First-principles data

Formula; Space group; Method; Remark; Energy relative to the P42/nmc structure [meV/atom]
ZrSe2; Fm-3m; MACE-MPA-0 (machine-learned potential); -; 11.14
ZrS2; P-3m1; PBEsol; doubtful: it includes the strain energy of another functional's geometry; -177.3
orthorhombic GeS2; Fdd2; r²SCAN; doubtful: it includes the strain energy of another functional's geometry; -39.69